DFT results

1. Fe2AlGe [Pmmm], P4/mmm order with 33% unlike pairs: PBEsol calculated band gap 0.00 eV
2. tetragonal Ba₂SnBi₅ [#107]: PBEsol calculated band gap 0.00 eV
3. tetragonal Ir₂PtCu [#123]: PBEsol+DMFT calculated band gap 0.00 eV
4. monoclinic Li₈WSe₃O₁₆ [#3]: evGW0@PBEsol calculated band gap 5.47 eV
5. monoclinic NbV₇B₈ [#5], +2% biaxial strain in the (001) plane: HSE06 calculated band gap 0.00 eV
6. rhombohedral Sc₃N [#167]: HSE06 calculated band gap 0.00 eV
7. hexagonal ordered CaCuAs₀.₅Sb₀.₅ [#187]: optPBE-vdW calculated band gap 0.00 eV
8. double perovskite Sr2AlTaO6 [Fm-3m], -1% uniaxial strain along [110]: TASK calculated band gap 4.67 eV
9. monoclinic V₃Si₄Ge₂ [#5]: HSE06 calculated band gap 0.00 eV
10. Ti2SiGeO8 [Pmma]: DD-r2SCANH calculated band gap 3.21 eV
11. orthorhombic HfTa₃V₄ [#65], on the lattice of HfTa3Nb4: MS-PBEl calculated band gap 0.00 eV
12. Lu3As2Se [P-3m1], on the lattice of Sc3As2Se: MS-B86bl calculated band gap 0.00 eV